Calculated properties

Task: estimate the r2SCAN meta-GGA result for CaFeO3 [Pnma, No. 62].
Answer: volumetric mass density 4.53 g cm⁻³, formation energy with respect to competing phases -27 meV/atom, E_coh 5.33 eV atom⁻¹ and Fermi-level density of states 0.06 per eV per atom

Q: What does r²SCAN+rVV10 give for the chalcopyrite-type CuPN2 (102) surface?
A: The surface formation energy is 1.93 J/m2.

Q: What does TASK give for ErCoH6 [R-3m] (remark: 4f levels left out)?
A: The theoretical TASK lowest direct band gap minus fundamental band gap is 0.02 eV.

Task: estimate the DFT (PBEsol) result for CuBe4Si [F-43m, No. 216].
Answer: average volume per atom 9.3 A^3/atom

Q: What does r²SCAN+rVV10 give for Y(O2)F [P-42_1m, No. 113]?
A: The volumetric mass density is 5.12 g cm⁻³ and the E_coh is 5.53 eV atom⁻¹.

Task: estimate the DFT (PBEsol) result for LaSn6Ru3IrTe6 [R-3].
Answer: volumetric mass density 8.61 g cm⁻³ and formation energy with respect to competing phases 42 meV/atom

Q: What does HSE06 hybrid DFT give for La6AgIn3Se14 [P3, No. 143]?
A: The theoretical Eg (direct) is 2.29 eV.

Task: estimate the r²SCAN+rVV10 result for ZnGaAsS [Pmm2, No. 25].
Answer: formation energy -0.67 eV atom⁻¹